formula	symmetry	system	method	remark	electron affinity χ [eV]
titanium trisulfide	Cmcm	two-dimensional crystal, layer count 2	HSE06+D3	-	4.69
Ga3NAsSb	Cm	(010) surface, 5.7 Å film	r²SCAN	-	4.37
Al5P2Sb3	R3m	(11-20) surface, 8.3 Å film	LDA	-	4.35
Mg3Se2Te(010) slab	Cc	19.4 Å thick	PBEsol	-	3.71
Na6OTe2(10-10) slab	P-3m1	5.9 Å thick	MS0	-	3.42
PbLiCsSe2	-	(001) thin film, thickness ≈ 10 Å, indices referred to the ordered cell, Tl substituted for the outermost Cs	r²SCAN	-	3.40
NaCoF3	Cmcm	(110) surface, 11.4 Å film	r2SCAN+rVV10	-	3.62
HfNAt	-	two-dimensional crystal	HSE06	-	3.61
gadolinium disulfide(001) slab	P21/c	7.8 Å thick	HSE06	-	3.94
Zn2Mg2Se3Te(010) slab	Cm	8.3 Å thick	r²SCAN	-	3.29
Pb4SSe3	C2/m	(010) surface, 8.6 Å film	PBEsol	-	3.63
Hf2PtSe4Te2	Cm	sheet, 2 layers	TASK	doubtful	4.50
Y3LaS6(010) slab	P21/m	7.9 Å thick	r²SCAN	-	3.42
InSiTe3	C2/m	two-dimensional crystal, layer count 2	r2SCAN+D3(BJ)	-	4.49
CsGaCl3	P-1	(010) surface, 19.9 Å film	r²SCAN	-	1.78
AlBiTe3(001) slab	P21/m	21.4 Å thick	HISS+SOC	-	4.30
Bi2OS2	C2/m	two-dimensional crystal, layer count 2	HSE06+D3	-	3.26
CdRb2O2(010) slab	Pbcn	9.5 Å thick	TASK	-	0.35
In3Ga2As3Sb2	Imm2	(100) surface, 6.5 Å film	r²SCAN	-	4.55
InHg2CuSe4(010) slab	Cm	4.2 Å thick	PBEsol	-	3.98
Bi3ScSe6(010) slab	P21/m	4.0 Å thick	LDA	-	4.47
In6TeS3Se2	Cm	two-dimensional crystal, 1 monolayer	PBE0@PBE	doubtful	3.88
CaHe2ZrF6	Fm-3m	(110) surface, 6.0 Å film	HSE12	-	1.67
K4MgCdSn2	P-6m2	(11-20) surface, 7.8 Å film	r²SCAN	-	2.53